Computed values

compound & space group & system & method & result \\
\hline
(001)-oriented tetragonal Ti-Pd compound TiPd2 surface & I4/mmm, #139 & film thickness 4.3 Å & r²SCAN+SOC & density of states within about 0.2 eV of the Fermi level 0.797 states/eV per atom \\
tetragonal barium gold gallium germanide (BaAu2GaGe) & P4/nmm, #129 & (100)-oriented surface, film thickness 9.2 Å & HSE06 & density of states within about 0.2 eV of the Fermi level 0.420 states/eV per atom \\
tetragonal sodium iron antimonide (NaFe2Sb2) & I4/mmm, #139 & - & PBEsol & density of states within about 0.2 eV of the Fermi level 0.494 states/eV per atom; spin polarisation near the Fermi level 4.19 %; largest spin moment on one atom 2.058 μB \\
(110)-oriented tetragonal Ca-La-Zn compound CaLa4Zn5 surface & P4/mmm, #123 & film thickness 10.4 Å & PBEsol & density of states within about 0.2 eV of the Fermi level 0.802 states/eV per atom \\
(010)-oriented monoclinic Sc6As5Se surface & C2/m, #12 & film thickness 17.2 Å & HSE06 & density of states within about 0.2 eV of the Fermi level 0.209 states/eV per atom \\
tetragonal yttrium gallium oxide (Y4Ga2O) & I4/mmm, #139 & (100)-oriented surface, film thickness 9.0 Å & r2SCAN & density of states within about 0.2 eV of the Fermi level 0.572 states/eV per atom \\
(110)-oriented monoclinic Ba-In-Bi compound BaIn3Bi2 surface & C2/m, #12 & film thickness 10.6 Å & r²SCAN+SOC & density of states within about 0.2 eV of the Fermi level 0.434 states/eV per atom \\
CaScAu4 & P4/mmm & (101) surface, 13.3 Å film & r²SCAN+rVV10+SOC & density of states within about 0.2 eV of the Fermi level 0.486 states/eV per atom \\